Simulation summary

| compound | case | functional | remark | core-level shift (CLS) of O 1s from its mean binding energy inside the pristine (defect-free) amorphous SiO2 [eV] |
|---|---|---|---|---|
| SiO2-on-silicon system with (111) substrate orientation | O atom (bonded to 2 Si at 1.62 to 1.63 Å with an angle of 168°; 2.2 Å from the defect's centre; 3.1 Å into the amorphous SiO2 from the interface) at an O vacancy (charge 0; 1.0 Å into the amorphous SiO2 from the interface) in a stack | HSE06 ΔSCF | atoms' shifts narrowly missed their lab check; one small model of the interface | -0.34 |